First-principles data

PBEsol+SOC gives intermetallic TiCo in Pm-3m, #221 ((110) biaxial strain, ε∥ = +2%, ε⊥ = 0) a mean density of states in a window of roughly ±0.2 eV centred on EF of 1.160 states/eV per atom, a largest atomic spin magnetic moment of 0.779 μ_B and a max. abs. orbital moment on a single atom of 0.030 μ_B.
LDA (VWN) gives intermetallic Ag4Cu3Al in I4/mmm, #139 a mean density of states in a window of roughly ±0.2 eV centred on EF of 0.299 states/eV per atom.